First-principles data

According to evGW0@r²SCAN, HfSi3C4 [Amm2, no. 38] (Amm2 ordered phase) has an onset of strong absorption (10 per μm) of 3.246 eV, a reflectance at 589 nm of 26.88 %, a refractive index at 589 nm of 3.153, an extinction coefficient at 589 nm of 0.001, a refractive index at 193 nm of 2.757 and an extinction coefficient at 193 nm of 1.929.
According to PBEsol, cinnabar-type mercury telluride (-3.6% [0001] uniaxial strain) has a median energy of the optical transitions of 2.192 eV, an energy relative to the unstrained cell of 4.293 meV/atom and a uniaxial stress, positive in tension of -1.229 GPa.
According to r²SCAN+D3(BJ), Ga2SnSi3O11 [P1, no. 1] has a formation energy of -2.45 eV/atom.
According to PBEsol, CoNiSe3 [R-3, no. 148] has a formation energy of -0.31 eV/atom.
At the TASK level, CoGa2SSe3 [P1, no. 1] (remark: not the ground state) shows a largest spin moment on one atom of 2.476 μB.
At the HSE06 level, Ni5In2 [Cccm] (+3% biaxial strain in the (001) plane) shows a volume of 13.8 Å³/atom.
At the r2SCAN level, Ga6PAs5 [Cm] (-1% biaxial strain in the (010) plane) shows a calculated band gap of 1.21 eV.
According to BEEF-vdW, HfSb [Fm-3m, no. 225] (remark: doubtful: it includes the strain energy of another functional's geometry) has a formation energy of -0.23 eV/atom.
At the r²SCAN+D3(BJ)-ATM level, C6H9N3S2 [P2_1, no. 4] ((001) plane strained biaxially by +1.2%) shows an energy relative to the unstrained cell of 0.184 meV/atom and a mean in-plane stress, positive in tension of 0.207 GPa.
At the rVV10 level, C10H14O4Pt [P-1, no. 2] (at 6 gigapascals) (remark: doubtful) shows a hole mass (harmonic mean over directions) of 1.435 m_e.
According to PET-OMat-S (machine-learned potential), Ir2Co8NiRh [C2, no. 5] has a shear modulus (Hill average) of 96.16 GPa, a Young's modulus (Hill average) of 240.3 GPa, a Poisson's ratio (Hill average) of 0.250, a longitudinal speed of sound in a polycrystal of 4.936 km/s, a transverse speed of sound in a polycrystal of 2.852 km/s and an elastic Debye temperature of 412.7 K.
At the AM05+U level, cubic perovskite BaNiO3 [Pm-3m] (on the lattice of SrNiO3) shows a density of states within about 0.2 eV of the Fermi level of 0.561 states/eV per atom and a largest spin moment on one atom of 1.114 μB.